Simulation summary

Al8LaSr3 [Pmm2] was studied in r2SCAN, where its mass density equals 3.44 g cm⁻³, its energy relative to competing phases equals 31 meV atom⁻¹, its atomisation energy per atom equals 3.50 eV per atom and its DOS at EF equals 0.39 per eV per atom. Within r2SCAN, the point defect He_i in Pd6ZrNa [P4/mmm] is found to have a binding energy of a single interstitial He atom of -2.04 eV, a relaxation volume Ω_rel of an interstitial helium atom of 9.5 Å³ and a change in total magnetization of the cell upon insertion of one He atom of 0.00 μB. Ga4ZnCo2Ge(111) [P2] was studied in RPBE (remark: relaxed again to a volume 8% larger than its try's), where its ΔE_ads(CO) at the RPBE level equals -1.59 eV. Within r2SCAN, Ca4Al2Sb2Se3 [P63/mmc] is found to have a rigidity modulus of 34 GPa and an E of 83 GPa. Within r2SCAN, V5Cr2Al5O18(01-14) [P-3] is found to have an E_vac − E_VBM of 4.18 eV. AlCo4Fe3 [R-3m] was studied in r2SCAN, where its cell volume per atom equals 11.4 Å³ per atom. The point defect H_i in Ga5NaO8 [P4_332] was studied in the study of a defect (r2SCAN, against HSE06's band edges), where its defect formation energy E_f (EF at midgap, most favorable chemical potentials) equals 0.33 eV. In the lab, SiO2 (P3121) shows an electronic permittivity of 2.4 (α-quartz). Within r2SCAN, α-quartz silica [P3_121] is found to have an ε_elec from r2SCAN of 2.38. Within r2SCAN+rVV10, pyrochlore calcium pyrotantalate is found to have a mass density of 6.54 g cm⁻³, an energy relative to competing phases of 16 meV atom⁻¹ and an atomisation energy per atom of 7.09 eV per atom. Within r2SCAN, AlGaO3(110) [C2/c] is found to have an E_vac − E_VBM of 7.43 eV. ZnY2 [Pnma] (compare: mixture) was studied in RPBE against the same mixture relaxed again, where its RPBE energy relative to the mixture of competing phases equals -8 meV atom⁻¹. Pd11Ba8 [R-3m] was studied in r2SCAN (remark: the magnetic order is undecided), where its net magnetization equals 0.07 μB/atom.